We ran DFT (r2SCAN) on C14 Cr2Nb and found that its DOS near EF (about ±0.4 eV) is 1.001 states/eV per atom.

When a nanosheet of Br2Cd (R-3m, rhombohedral) (thickness 1 layer) is calculated with HSE06+D3, the calculated electronic band gap is 4.5 eV.

When the point defect Vac_Mo^{0} (site 1 of 3) in ordered W0.125Mo0.875 (R-3m, rhombohedral) (32-site supercell) is calculated with DFT (r2SCAN) (remark: doubtful), the DOS near EF (about ±0.4 eV) is 0.561 states/eV per atom.

When the (1 1 0) Ru4Sc3V surface (P4/mmm, tetragonal) (slab thickness = 6.6 Å) is calculated with hybrid DFT (HSE06), the calculated electronic band gap is 0.0 eV.

When HIOSr (P63mc, hexagonal) is calculated with hybrid DFT (HSE06), the V/N is 23 Å³/atom.

We ran SOGGA on the (11-20) Co4CuNi surface (P3m1, trigonal) (slab thickness = 7.4 Å) and found that its magnetic moment is 1.3 μ_B/atom.

We ran hybrid DFT (HSE06) on the point defect Zr_Hf in HfPd4Sc3 (R-3m, rhombohedral) (on 1 of 4 sublattice sites) and found that its substitution energy E_sub is 0.1 eV.

We ran HISS on CHfN2Nb2 (I4mm, tetragonal) and found that its calculated electronic band gap is 0.0 eV.

We ran DFT (PBEsol) on the (11-20) Ba2Cl2PTl surface (P-6m2, hexagonal) (slab thickness = 4.4 Å) and found that its VBM depth below vacuum is 2.9 eV.

We ran r2SCAN+D3(BJ) on a neutral Pt vacancy (next to 3 Se and 3 Te) in Pt3TeS2Se3 (P3m1) (36-atom cell, from the pure elements) and found that its E_f is 2.6 eV.

We ran DFT (PBEsol) on a (100) surface slab of HfPd2Pt (approximately 10 Å in thickness, {110}-oriented in the parent tetragonal frame, silver in place of the outermost palladium) and found that its mean nearest-neighbour (NN) spacing is 2.724 Å, its vertical height h between the lowest and highest atoms is 8.166 Å and its distance from a substituted site to the nearest host atom in the film is 2.794 Å.

When the point defect Sb_Se (site 1 of 2) in BeCdSe2 (Pna21, orthorhombic) (on 1 of 16 sublattice sites) is calculated with DFT (r2SCAN), the total spin moment per cell is 1 μB and the largest single-site spin moment (m_max) is 0.218 μB.

When Fe2Co19Pd9 (P321) (far pair) is calculated with CHGNet 0.3.0 (machine-learned potential), the defect pairing energy (negative when pairing is favourable) is 0.008 eV.

When the point defect Vac_C^{0} (site 2 of 2) in CNNb2 (P3m1, trigonal) (32-site supercell) is calculated with mBEEF, the DOS near EF (about ±0.4 eV) is 0.383 states/eV per atom.

We ran DFT (PBEsol) on a neutral Se-on-S antisite (site 3 of 3) in Pb8S7Se (Cmmm) (32-atom cell, from the pure elements) and found that its E_f is 0.1 eV.

We ran hybrid DFT (HSE06) on the (11-20) Cd2Pb2Se5Sn surface (R-3m, rhombohedral) (slab thickness = 6.3 Å) and found that its VBM depth below vacuum is 4.6 eV.

We ran DFT-LDA on the (10-10) Br3CsIn surface (R-3, rhombohedral) (slab thickness = 9.4 Å) and found that its calculated electronic band gap is 1.2 eV.

When the (001) surface of YFeF6 (Fm-3m) (12.3 Å film) is calculated with DFT (r2SCAN), the electron affinity χ is 6.2 eV.

When AgHf3Pd12 (P4/mmm, tetragonal) is calculated with DFT (PBEsol), the DOS near EF (about ±0.4 eV) is 0.491 states/eV per atom.

When Ag6Se8SnZr (Amm2, orthorhombic) is calculated with DFT (PBEsol), the formation energy is -0.2 eV per atom.

When the point defect Se_S in AuCdKS2 (P2/c, monoclinic) (on 1 of 12 sublattice sites) is calculated with hybrid DFT (HSE06), the a-axis lattice constant is 5.608 Å, the unit-cell edge length b is 7.006 Å, the lattice constant c is 7.173 Å, the average of the 3 shortest interatomic distances from the doping site is 2.618 Å and the ΔV/V (per-atom volumes) is 0.821 %.

When the point defect Zn_Cu^{0} in Cu2Se2SnTe2Zn (Fmm2, orthorhombic) (vs. pure elements, 32 atoms/cell) is calculated with DFT (PBEsol), the E_f is -0.3 eV.

When the point defect Ru_Fe in CuFePt6 (P4/mmm, tetragonal) (on 1 of 4 sublattice sites) is calculated with DFT (PBEsol), the DOS near EF (about ±0.4 eV) is 0.957 states/eV per atom, the degree of spin polarisation around EF is -6.96 %, the total spin moment per cell is 12.51 μB and the largest single-site spin moment (m_max) is 3.259 μB.

When the point defect Vac_S^{0} (site 2 of 4) in a sheet of ordered Hf0.8Zr0.2S1.6Te0.4 (vs. pure elements, 30 atoms/cell) is calculated with hybrid DFT (HSE06), the E_f is 3.9 eV.

When the (1 0 0) MnNi2W surface (I4/mmm, tetragonal) (slab thickness = 5.3 Å) is calculated with DFT (r2SCAN) (remark: doubtful: it includes the strain energy of another functional's geometry), the surface formation energy is 2.5 J/m2.

We ran r2SCAN+rVV10 on ordered PtSnMo0.5W0.5S6 (C2, monoclinic) and found that its theoretical density is 5.646 g/cm3, its mean nearest-neighbour (NN) spacing is 2.423 Å, its a-axis lattice constant is 12.82 Å, its unit-cell edge length b is 10.85 Å, its lattice constant c is 6.262 Å and its ∠(a, c) of the conventional cell is 119.2 degrees.

When the (0 1 0) GaIrLaY surface (Amm2, orthorhombic) (slab thickness = 6.2 Å) is calculated with HISS, the calculated electronic band gap is 0.0 eV.

When CaSn2O3 (Pnma) is calculated with MS0, the calculated minimum direct band gap is 1.783 eV.

We ran DFT (PBEsol) on CNZr4 (I41md, tetragonal) and found that its min. optical phonon freq. at Γ (imag. as negative) is 59.64 cm^-1.

When the (1 0 0) Ag8Al surface (I4/mmm, tetragonal) (slab thickness = 17.1 Å) is calculated with DFT (r2SCAN), the surface formation energy is 1.1 J/m2.

We ran r2SCAN+D3(BJ) on the point defect S_I in a sheet of ILaPt (on 1 of 8 sublattice sites) (remark: doubtful) and found that its work function is 4.9 eV.

When CuSi2Zr (P4/nmm, tetragonal) is calculated with PET-OMAD-S (machine-learned potential), the V/N is 15 Å³/atom.